DFT (PBEsol) run on WRu₄NiAl₂ in R-3m finished: DOS within ~0.2 eV of EF = 0.702 states/eV per atom
SCAN+rVV10 run on MnPd₅As in P4/mmm, spins up-up-down finished: DOS within ~0.4 eV of EF = 0.361 states/eV per atom, degree of spin polarisation around EF = 8.14 %, max. atomic spin moment ms = 4.249 μB
N12-SX run on Y₂Au₂In in P4/mbm finished: DOS within ~0.2 eV of EF = 0.482 states/eV per atom
DFT (PBEsol) run on Mn₃Al in P6₃/mmc, on the lattice of Mn3Ga finished: DOS within ~0.2 eV of EF = 1.561 states/eV per atom, degree of spin polarisation around EF = 55.23 %, max. atomic spin moment ms = 1.009 μB, MCA energy (positive for easy-axis anisotropy) = -0.167 meV atom⁻¹, magnetocrystalline anisotropy energy per unit volume (positive values favor an easy axis) = -2.357 MJ/m³, orbital contribution to the magnetic moment of the most magnetic element = -0.002 μB
r2SCAN meta-GGA run on FeMnPt₃Ni in P4mm, at 2 GPa (remark: not the ground state) finished: net spin moment = 1.54 μB/atom
TASK run on AgAlGeS₄ in I-4 finished: calculated Eg^dir = 3.029 eV
TM run on SrMnWO₆ in P312 finished: calculated band gap Eg = 2.08 eV
HSE06 hybrid DFT run on RbYIn2Br6 in R3 finished: lattice parameter a = 8.202 Å, unit-cell parameter c = 21.10 Å, mass density = 3.580 g/cm3, mean NN distance = 2.957 Å, distance from indium to the closest atom in its first coordination shell = 3.262 Å, longest In–X distance (X = first-shell neighbor) = 3.471 Å
WC run on PdCoPt₄ in Pmmm, on the lattice of PdCoNi4 finished: net spin moment = 0.33 μB/atom
HSE06+D3 run on C₆F₄I₂ in P2₁/c finished: calculated Eg^dir = 4.028 eV
HSE06 hybrid DFT run on CaInI₃ in R3m finished: calculated Eg^dir = 4.218 eV
HSE06 hybrid DFT run on Li2BaSiO4 in I-42m (remark: doubtful) finished: harmonic average of the effective mass of holes over crystal directions = 1.180 m₀
SCAN0 run on Cu₂ZnGeSe₄ in Pmn2₁ finished: calculated band gap Eg = 1.83 eV [lab value: Cu2ZnGeSe4 (tetragonal): band gap = 1.63 eV]
HSEsol run on CaBeAsH in P3m1 finished: effective mass of electrons = 0.50 m₀
r²SCAN+rVV10 run on ordered ReSe₁.₅Te₀.₅ in P3m1 finished: DOS within ~0.2 eV of EF = 0.977 states/eV per atom
HSE06 hybrid DFT run on CsK₂MnO₄ in I-42m finished: max. atomic spin moment ms = 1.799 μB
DFT (PBEsol) run on UCu4Al8 in I4/mmm finished: formation enthalpy = -0.19 eV/atom
DFT-LDA run on Zr₂TiSe₃Te₃ in P3m1 finished: calculated band gap Eg = 0.00 eV
vdW-DF-cx run on VSnTiS₆ in Cm finished: net spin moment = 0.10 μB/atom
WC run on CoPt₃ in Pm-3m, +1% uniaxial strain along [001] finished: orbital contribution to the magnetic moment of the most magnetic element = 0.057 μB
r2SCAN meta-GGA run on Hf₂Zr₂N₃ in R3m finished: V/N = 13.5 A^3/atom
DFT (PBEsol) run on Re₅Al in Cmmm (remark: without LO-TO splitting) finished: highest-frequency Γ mode without LO–TO splitting = 333 cm^-1
MS-B86bl run on Cu3InS6 in Cmmm finished: formation enthalpy = 0.09 eV/atom
HSE06 hybrid DFT run on BaH4O2Br2 in C2/m finished: calculated band gap Eg = 6.09 eV
DD-r²SCANH run on Cs₂KCoC₆N₆ in Fm-3m finished: calculated Eg^dir = 9.694 eV
HSE06+BSE run on C₆H₅FN₂ in P-1 finished: binding energy E_bind of the lowest momentum-direct exciton = 2.305 eV, excitation energy of the lowest-lying bright excitonic state = 2.997 eV
r2SCAN meta-GGA run on GeSe in P6₃/mmc finished: DOS within ~0.2 eV of EF = 0.144 states/eV per atom
HSE06 hybrid DFT run on Al₂Se₃ in I4₁md finished: compression modulus = 28 GPa
rVV10 run on GeCl₃F₃Si in C2/m, at 4 GPa finished: effective mass of electrons = 0.74 m₀
PET-OMat-S (machine-learned potential) run on AgAu₅P in P4/mmm finished: V/N = 18.2 A^3/atom
HSE06+D3(BJ) run on TaMo₃Se₇Te in P3m1 finished: calculated band gap Eg = 0.00 eV
DFT (PBEsol) run on IrRh₂Fe₃Co₂ in Fmmm finished: V/N = 12.0 A^3/atom